Formula  Symmetry  Case  Method  Remark  Result
SrIrCuO5  C2/c  neutral Ir vacancy, 32-atom cell  DFT-LDA  doubtful: the cell, or its vacuum, may be too small for this result  density of states within about 0.4 eV of the Fermi level 0.765 states/eV per atom; net spin moment of the cell 0.003 μB; largest spin moment on one atom 0.001 μB
ZrHf₃S₇Te  P3m1  -  DFT-LDA  doubtful  density of states within about 0.4 eV of the Fermi level 0.154 states/eV per atom
ordered Hf₄.₅Ti₀.₅N₂  P1  far configuration  r2SCAN-L  -  density of states within about 0.4 eV of the Fermi level 0.566 states/eV per atom
V6RuCo  Pm-3  Ir substituting for Co, 1 in 4  LDA (VWN)  -  density of states within about 0.4 eV of the Fermi level 0.919 states/eV per atom
In₂AgAu₉  P4/mmm  neutral Ag self-interstitial (Agᵢ), periodic cell with 24 atoms  r2SCAN meta-GGA  doubtful  density of states within about 0.4 eV of the Fermi level 0.287 states/eV per atom
AlCuPdRh  F4̄3m  neutral Rh-site vacancy (VRh), periodic cell with 32 atoms  r2SCAN meta-GGA  -  density of states within about 0.4 eV of the Fermi level 0.295 states/eV per atom
Sn₄CoSc  Fmmm  -  r2SCAN+rVV10  -  density of states within about 0.4 eV of the Fermi level 0.477 states/eV per atom
Ni2AgAl3  P3m1  Cu substituting for Ni (6-fold site), 1 in 8  SCAN  -  density of states within about 0.4 eV of the Fermi level 0.466 states/eV per atom
L12 Rh₃Nb  -  Ca incorporated on the Nb sublattice (CaNb), 12.5% Ca substitution  HISS  -  density of states within about 0.4 eV of the Fermi level 0.360 states/eV per atom
Nb₂CSb  R3̄m  Ge incorporated on the Sb sublattice (GeSb), 1 out of 13  TM  -  density of states within about 0.4 eV of the Fermi level 0.655 states/eV per atom
SnAuNiSb  P3m1  -  r2SCAN+rVV10  -  density of states within about 0.4 eV of the Fermi level 0.406 states/eV per atom
ordered PuAs₀.₅P₀.₅  P4/mmm  -  HSE06 hybrid DFT  -  density of states within about 0.4 eV of the Fermi level 0.510 states/eV per atom; spin polarisation near the Fermi level 87.53 %; largest spin moment on one atom 4.663 μB
Ga₃Pt₄Sr₂As  C222  neutral Ga-site vacancy (VGa) (5-fold site), periodic cell with 30 atoms  DFT (PBEsol)  -  density of states within about 0.4 eV of the Fermi level 0.369 states/eV per atom
ordered W₀.₅Mo₁.₅C  P2  neutral O interstitial defect (Oᵢ), periodic cell with 24 atoms  AM05  -  density of states within about 0.4 eV of the Fermi level 0.574 states/eV per atom
ZrHf₅C₆  P3̄m1  -  r2SCAN meta-GGA  -  density of states within about 0.4 eV of the Fermi level 0.128 states/eV per atom
Ga2Al6N4Sb3As  Cm  -  r2SCAN meta-GGA  -  density of states within about 0.4 eV of the Fermi level 0.228 states/eV per atom
NbTi₂Mg  P4/mmm  -  HSE06 hybrid DFT  -  density of states within about 0.4 eV of the Fermi level 0.951 states/eV per atom
ZrWMo2S8  P-6m2  N substituting for S (site 1 of 4), 1 in 24  r2SCAN+SOC  doubtful: the cells may differ in a second way, such as a distortion that only some of them made, so their differences needn't come from the stated change  density of states within about 0.4 eV of the Fermi level 0.141 states/eV per atom
Cu₃AsS₄  P4̄3m  Fe incorporated on the As sublattice (FeAs), 1 out of 4  HISS  -  density of states within about 0.4 eV of the Fermi level 0.280 states/eV per atom; spin polarisation near the Fermi level 47.41 %; net spin moment of the cell 3.003 μB; largest spin moment on one atom 3.885 μB
Hf6In2N  Fm-3m  -  HSE06 hybrid DFT  -  density of states within about 0.4 eV of the Fermi level 0.634 states/eV per atom
AlAuCa  P4/nmm  In incorporated on the Al sublattice (InAl), 1 out of 8  HSE06 hybrid DFT  -  density of states within about 0.4 eV of the Fermi level 0.368 states/eV per atom
V₄SiSb₂  C2/c  -  vdW-DF2  -  density of states within about 0.4 eV of the Fermi level 0.859 states/eV per atom
Sr3CaAg4  P4/mmm  Pb substituting for Ag, 1 in 16  DFT (PBEsol)  -  density of states within about 0.4 eV of the Fermi level 0.643 states/eV per atom
NiTaSi  R3̄m  Al incorporated on the Si sublattice (AlSi), 1 out of 8  r2SCAN meta-GGA  -  density of states within about 0.4 eV of the Fermi level 0.527 states/eV per atom
Au₄Ti  C2/m  In incorporated on the Au sublattice (InAu), 1 out of 24  HSE06 hybrid DFT  doubtful: the average over energy may be far from the value at the Fermi level itself, and can even change the other way  density of states within about 0.4 eV of the Fermi level 0.512 states/eV per atom
infinite-layer CuSrO₂  P4/mmm  W incorporated on the Cu sublattice (WCu), 1 out of 8  GAM  -  density of states within about 0.4 eV of the Fermi level 0.193 states/eV per atom
InNi₂Lu₂  P4/mbm  Hg incorporated on the In sublattice (HgIn), 1 out of 6  HSE06 hybrid DFT  -  density of states within about 0.4 eV of the Fermi level 0.438 states/eV per atom
Al (aluminium)  I4/mmm  substitutional Cd atom (CdAl), 1 out of 36  DFT-LDA  -  density of states within about 0.4 eV of the Fermi level 0.412 states/eV per atom
InCoRhSc  F4̄3m  -  r2SCAN+rVV10  -  density of states within about 0.4 eV of the Fermi level 0.383 states/eV per atom
A15 Mo3Ge  Pm-3n  Rh substituting for Mo, 1 in 24  DFT (PBEsol)  -  density of states within about 0.4 eV of the Fermi level 0.558 states/eV per atom
In₈Mg  I4/mmm  Cu incorporated on the Mg sublattice (CuMg), 1 out of 4  r2SCAN meta-GGA  -  density of states within about 0.4 eV of the Fermi level 0.430 states/eV per atom
Pd₉TaMg₂  P4/mmm  neutral N interstitial defect (Nᵢ), periodic cell with 24 atoms  DFT (PBEsol)  -  density of states within about 0.4 eV of the Fermi level 0.559 states/eV per atom